Formula	Symmetry	Case	Method	Remark	Result
argutite (germanium dioxide)	-	Sc-for-Ge substitution (Sc_Ge)	HSE06	a further charge may be stable; not checked against measurements	highest stable charge 0.00 e; lowest stable charge -1 e
tetragonal ordered Mg0.5Zn0.5Se	P-4m2	Ru at an interstitial site (Ru_i), ordered alloy	HSE06	a lower state may be missing; this method missed its lab check	highest stable charge 2 e; lowest stable charge 0.00 e
rutile magnesium fluoride	-	Au-for-Mg substitution (Au_Mg)	r2SCAN with HSE06 band edges	a further charge may be stable; the carriers may be the host's own; a charge may not be stable; this method missed its lab check	highest stable charge 2 e
cubic dysprosium oxide	-	Nb-for-Dy substitution (Nb_Dy), lattice site of multiplicity 8 and Wyckoff letter a, bonded to 6 O, bond lengths averaging 2.28 Å	DD-RSH-CAM	-	highest stable charge 2 e
rhombohedral perovskite lanthanum aluminate	-	Au-for-La substitution (Au_La)	r2SCAN with HSE06 band edges	a lower state may be missing; a further charge may be stable	highest stable charge 1 e
3R-molybdenum disulfide	R3m	Au-for-Mo substitution (Au_Mo)	DD-RSH-CAM	-	highest stable charge 0.00 e
monoclinic boron carbide	Cm	Ag at an interstitial site (Ag_i)	HSE06	a lower state may be missing; this method missed its lab check	highest stable charge 1 e
greenockite (cadmium sulfide)	-	Br-for-S substitution (Br_S)	DD-RSH-CAM	this method missed its lab check	highest stable charge 1 e; lowest stable charge 0.00 e